At the HSEsol level, Sn3Ge2 [C2] shows an average DOS within approximately ±0.4 eV of the Fermi level of 0.057 states/eV per atom.